Calculations on RhSn (C2/m) with PBEsol+DMFT yield a largest lasting moment of a d shell in the paramagnet of 0.021 μB, a largest instantaneous moment of a d shell of 1.139 μB and a mass enhancement of the quasiparticles of 1.083.

Calculations on PbYb₃C (Pm-3m) with r²SCAN (remark: doubtful: two programs disagree under PBEsol) yield a mean distance to the nearest neighbour of 2.670 Å, a lattice constant a of 4.932 Å and a mean distance from the Pb site to its 12 nearest neighbours of 3.488 Å.

With B1WC, we obtain for FeRuP₄ (P2/m) a computed band gap of 1.31 eV.

Calculations on Hg₃SnSTe₃ (P3m1) with PBEsol yield a volume of 33.0 Å³/atom.